Computed values

- NaNi$_3$GaO$_5$ [P2/m, #10]: r²SCAN calculated E$_g$ 2.02 eV
- LaMnGa$_3$ [I4mm, #107]: r²SCAN largest local moment 3.71 Bohr magnetons, net magnetization 0.45 T, magnitude of the spin polarisation P at the Fermi energy 35 %, energy advantage of parallel spin alignment over the best alternative arrangement 15 meV per magnetic atom